DFT results

[r²SCANh] ZnCdMg2Si3As6S (P1, #1): calculated minimum direct energy gap = 2.41 eV, calculated energy gap including spin-orbit interaction = 2.33 eV, ρ = 4.11 g/cm3, energy relative to competing phases = 41 meV/atom
[DFT-HSE06] BiTeI (R-3m, #166): calculated bandgap energy = 1.56 eV; vs observed: BiTeI (P3m1): band gap = 0.38 eV
[DFT-r2SCAN] NiHf2(103) (I4/mcm, #140), non-spin-polarized: surface formation energy = 2.26 J/m^2
[r²SCAN+U] ScPtPdFeO6 (Cccm, #66): magnetization M = 0.00 μB/atom
[DFT-r2SCAN] Ni5O4S (P6_3/mmc, #194): ρ = 6.54 g/cm3, energy relative to competing phases = 86 meV/atom, cohesive energy Ec = 4.70 eV atom⁻¹
[r²SCAN+rVV10] Au3Lu3Sb4 (I-43d, #220): ρ = 11.51 g/cm3, energy relative to competing phases = -17 meV/atom, cohesive energy Ec = 4.44 eV atom⁻¹
[DFT-PBEsol] BSb3N (P321): ρ = 5.79 g/cm3, Fermi-level density of states = 0.35 per eV per atom
[r²SCAN+U] VMg2O3 (C2/m, #12) (remark: without scattering by spins): κph,a (300 K, r2SCAN+U BTE) = 26.55 W m-1 K-1, r2SCAN+U phonon thermal conductivity in the b direction at 300 K from the Boltzmann transport equation = 21.82 W m-1 K-1, κph ∥ c (300 K, BTE, r2SCAN with Hubbard U) = 26.42 W m-1 K-1, lattice thermal conductivity along the most conductive direction at 300 K (BTE, r2SCAN+U) = 27.26 W m-1 K-1, κl,avg (300 K, isotopically pure, BTE, r²SCAN+U) = 25.69 W m-1 K-1